When ordered AlP0.25As0.5Sb0.25 [Pmm2] is calculated with PET-OMAD-S (machine-learned potential), the cell volume per atom is 24 Å³ per atom. When CuZn [R-3m] (biaxially strained by +0.75% in the (0001) plane) is calculated with PBE, the density of states N(E) averaged over approximately EF ± 0.2 eV is 0.275 states/eV per atom and the direction-averaged in-plane stress σip (positive for tension) is 1.683 GPa. When NbZrSnO6 [P3m1] is calculated with MACE-MPA-0 (machine-learned potential), the lowest q = 0 optical phonon frequency ν_opt (minus sign if imaginary) is 74.32 cm⁻¹. We ran PBEsol on Fe2CoNi [P2/m] and found that its formation energy per atom is 0.0 eV atom⁻¹. We ran PBEsol on ordered Zn0.5Hg0.5S0.5Te0.5 [P4/mmm] and found that its density of states N(E) averaged over approximately EF ± 0.2 eV is 0.324 states/eV per atom, its Fermi velocity averaged over the Fermi surface is 8.289 10⁵ m/s, its Hill-averaged shear modulus GH is 28.39 GPa, its Young's modulus (Voigt–Reuss–Hill average) is 75.22 GPa, its C11 is 102.5 GPa and its C12 is 57.49 GPa. We ran PBEsol on Li8HfO6 [R-3] (under 2.5 GPa) (remark: doubtful) and found that its electron effective mass m* is 1.49 m₀. We ran MACE-MPA-0 (machine-learned potential) on magnesium dioxide [P42/mnm] and found that its cell volume per atom is 13 Å³ per atom. When Hf2Ni2Sn [P4/mbm] (-1% uniaxial strain along [001]) is calculated with PBE, the lattice parameter along the a axis is 7.106 Å, the unit cell dimension c is 3.354 Å, the D_calc is 11.63 g/cm^3, the mean nearest-neighbour (NN) spacing is 2.644 Å, the shortest Ni–X distance (X in the first shell) is 2.526 Å and the longest Ni–X distance (X = first-shell neighbor) is 2.806 Å. When Na3PS2Se2 [Cc] (ordered P1 structure) is calculated with MACE-MPA-0 (machine-learned potential) (remark: doubtful: the cells may differ in a second way, such as a distortion that only some of them made, so their differences needn't come from the stated change), the formation energy per atom is -0.8 eV atom⁻¹. When ordered GeS0.125Se0.875 [Cm] is calculated with rev-vdW-DF2, the shortest Se–X distance (X in the first shell) is 2.577 Å and the longest Se–X distance (X = first-shell neighbor) is 2.626 Å. We ran PET-MAD-S 1.6 (machine-learned potential) on Nb2V2CN3 [Cmmm] and found that its bulk modulus K is 281 GPa. We ran PBEsol on MoGeSi [Fdd2] and found that its formation energy per atom is -0.3 eV atom⁻¹.